| Crystal | Symmetry | Theory | Remark | Volume per atom [A^3/atom] |
|---|---|---|---|---|
| hcp Ar | - | r²SCAN+D3(BJ) | doubtful: two programs disagree under rVV10 | 37.1 |
| tetragonal Sc2OS2 | P4/nmm | rVV10 | - | 17.6 |